Q: What does r²SCAN give for rhodium interstitial in amorphous Al2O3 (total cell charge 0, mean over cells of the lowest-energy site) (remark: not checked against measurements; a learned potential made the glass)?
A: The solution energy (against bulk Rh) is 3.19 eV and the solution energy (against a free Rh atom) is -2.21 eV.

Task: estimate the scalar-relativistic ωB97M-V result for an isolated Tc⁰–Ta⁰ atom pair (CM-frame energies, classical scattering off the repulsive wall of the lowest electronic state found) (remark: not checked against measurements).
Answer: momentum-transfer cross section (at 100 eV) 4.59 Å², momentum-transfer cross section (at 300 eV) 3.16 Å², momentum-transfer cross section (at 1000 eV) 1.90 Å² and momentum-transfer cross section (at 3000 eV) 1.07 Å²